First-principles data

We ran hybrid DFT (HSE06) on Sr2PbSiCl2 (C2/c, monoclinic) and found that its calculated electronic band gap is 0.00 eV.